Within DFT (PBEsol), the (110) facet of HfTe2Cl2 in C2/m (slab thickness = 10.7 Å) is found to have a work function of 5.10 eV. The (010) facet of barium iron nitride BaFeN3 in C2/m (slab thickness = 4.4 Å) was studied in HSE06 hybrid DFT (remark: doubtful), where its calculated band gap equals 0.38 eV. The (100) facet of CaMg2Zn9 intermetallic in C2/m (slab thickness = 12.7 Å) was studied in optB88-vdW (remark: doubtful: it includes the strain energy of another functional's geometry), where its surface energy equals 1.34 J/m². Within HSE06 hybrid DFT, the titanium indium bismuth nitride Ti4InBiN2 in P-6m2 is found to have a density of states within about 0.4 eV of the Fermi level of 0.453 states/eV per atom. The (10-11) facet of thallium chromium fluoride Tl2CrF6 in P-3m1 (slab thickness = 10.4 Å) was studied in r2SCAN meta-GGA, where its mean distance to the nearest neighbour equals 2.059 Å, its distance between the film's outermost nuclei equals 9.377 Å and its shortest distance between two atoms equals 1.777 Å. The (11-20) facet of ordered Cd0.4Zn0.6S0.6Se0.4 in R3m (slab thickness = 8.0 Å) was studied in HSEsol, where its calculated band gap equals 2.70 eV. The (101) facet of manganese boride Mn3B2 in P4/mbm (slab thickness = 7.7 Å) was studied in HSE06 hybrid DFT, where its calculated band gap equals 0.00 eV. Within HISS, the (010) facet of silver copper tin telluride AgCuSnTe3 in P21/m (slab thickness = 6.4 Å) is found to have a calculated band gap of 0.45 eV. Within DFT (PBEsol), the (110) surface of Nb4Mo3Cr in P4/mmm (11.2 Å film) is found to have a work function of 4.57 eV. Within HISS, Sc4CN in P2/m is found to have a density of states within about 0.4 eV of the Fermi level of 0.495 states/eV per atom. Within HSE06 hybrid DFT, neutral antisite aluminum on the magnesium sublattice (Al_Mg) in Mg3Y3Zn2Al intermetallic in P31m (27-atom simulation cell) is found to have a density of states within about 0.4 eV of the Fermi level of 0.447 states/eV per atom. Within r2SCAN+SOC, a neutral Ti vacancy in MgZr3Ti2 in P4/mmm (24-atom cell) is found to have a density of states within about 0.4 eV of the Fermi level of 1.015 states/eV per atom.